Calculated properties

Task: estimate the VASP (PBEsol with hybrid band edges) result for SnS:Na (N_Na = 10^18.41 cm⁻³, T_growth = 300 °C, anion share = 1) (remark: an upper limit).
Answer: log10(compensating charge concentration [cm^-3]) 12

Task: estimate the VASP (PBEsol with hybrid band edges) result for MoTe2, doped with 10^18.5 cm⁻³ Sb, grown at 800 °C with anion share 0.3 (remark: an upper limit).
Answer: log10(compensating charge concentration [cm^-3]) 12

Q: What does VASP (PBEsol) give for Si co-doped with Ga (10^18 cm⁻³) and C (10^19 cm⁻³) and grown at 1000 °C (remark: an upper limit)?
A: The log10(compensating charge concentration [cm^-3]) is 12.

Task: estimate the VASP (PBEsol) result for WSe2:Nb (N_Nb = 10^20 cm⁻³, T_growth = 1100 °C, anion share = 0.3) (remark: an upper limit).
Answer: log10(compensating charge concentration [cm^-3]) 12

Task: estimate the DFT code (r²SCAN) result for a crystal of GaSb with zinc doping of 10^19.51 per cm³, thermally annealed at 400 °C following 400 °C growth at anion share 0.73 under hydrogen at 10^−1 bar (remark: an upper limit).
Answer: log10(compensating charge concentration [cm^-3]) 12

Q: What does our DFT code (r²SCAN) give for WS2:Nb (N_Nb = 10^20.7 cm⁻³, T_growth = 1100 °C, anion share = 0.8) (remark: an upper limit)?
A: The log10(compensating charge concentration [cm^-3]) is 12.

Task: estimate the DFT code (r²SCAN) result for Si, doped with 10^16 cm⁻³ Tl, grown at 1200 °C (remark: an upper limit).
Answer: log10(compensating charge concentration [cm^-3]) 12

Q: What does HSE06 defect energies with mass action give for MoS2:Ta (N_Ta = 10^20.5 cm⁻³, T_growth = 1100 °C, anion share = 0.9) (remark: an upper limit)?
A: The log10(compensating charge concentration [cm^-3]) is 12.